(110)-oriented ordered TaW0.5Mo0.5 surface (P4/mmm), 9.1 Å thick film
functional: HSE
workfunction: 4.87 eV

Hf3RhCo2Al3 (P-62m), (10-10) surface, 5.9 Å film
functional: MGGAC
workfunction: 3.77 eV

Ag4Au, (10-11)-oriented film, around 10 Å thick, {733} surface in the parent cubic setting, substitutional Li on the outermost Ag sites
functional: GGA-PBEsol
workfunction: 3.84 eV

(101)-oriented Cu4NiPd surface (P4/mmm), 10.2 Å thick film
functional: GGA-PBEsol
workfunction: 4.75 eV

Ta3VW2 (P4/mmm), (110) surface, 6.8 Å film
functional: GGA-PBEsol
workfunction: 4.87 eV

(110)-oriented ZnCuTi4 surface (P4/mmm), 10.3 Å thick film
functional: HSE
workfunction: 4.35 eV

IrW, (110)-oriented film, slab thickness ca. 8 Å, Miller indices {100} referred to the underlying cubic lattice
functional: HSE12
workfunction: 4.93 eV

AuY5Te4, (001)-oriented film, thickness t ≈ 9 Å (ordered-cell indices)
functional: HSE
workfunction: 3.08 eV

(001)-oriented Rh3TiZr2 surface (Immm), 21.9 Å thick film
functional: r²SCAN+SOC
workfunction: 3.88 eV

Pd8AgGa2 (C2/m), (110) surface, 11.4 Å film
functional: GGA-PBEsol
workfunction: 4.71 eV

(110)-oriented Zn3CoTi4 surface (P4/mmm), 8.5 Å thick film
functional: r²SCAN
remark: doubtful
workfunction: 4.23 eV

(100)-oriented Ni2YSiP surface (I4mm), 7.7 Å thick film
functional: HSEsol
workfunction: 4.20 eV

NiIrSrSb2, (100)-oriented film, thickness: approx. 11 Å, indexing: ordered cell, substitution: Rh for outermost Ir
functional: optB88-vdW
workfunction: 4.11 eV

(100)-oriented NiTi4Ge3 surface (I4/mcm), 9.7 Å thick film
functional: GGA-PBEsol
workfunction: 3.89 eV

Mn4AlSnC2 (P-6m2), (11-20) surface, 7.3 Å film
functional: LDA
remark: not the ground state
workfunction: 4.19 eV

AgSeO3, neutral missing selenium atom in a sheet, supercell of 20 atoms
functional: GGA-PBEsol
remark: doubtful
workfunction: 6.24 eV

V5TaC4, (100)-oriented film, thickness: approx. 12 Å, indexing: ordered cell, substitution: Nb for outermost V
functional: HSE
workfunction: 4.09 eV

(010)-oriented FeReP surface (Pnma), 3.7 Å thick film
functional: HSE
remark: doubtful
workfunction: 3.60 eV

(101)-oriented Sn3Y5 surface (I4/mcm), 10.8 Å thick film
functional: GGA-PBEsol
workfunction: 3.39 eV

VW4Si3 (I4/mcm), (101) surface, 10.7 Å film
functional: GGA-PBEsol
workfunction: 4.59 eV

(110)-oriented molybdenum phosphide surface (I41md), 5.6 Å thick film
functional: GGA-PBEsol
workfunction: 4.50 eV

NiCu6 (C2/m), (001) surface, 22.5 Å film
functional: r²SCAN
workfunction: 4.52 eV

(100)-oriented PtY5Se4 surface (I4/mmm), 4.0 Å thick film
functional: r²SCAN
workfunction: 3.14 eV

(100)-oriented Pd2LaMg2 surface (I4/mmm), 8.2 Å thick film
functional: r²SCAN+SOC
workfunction: 3.52 eV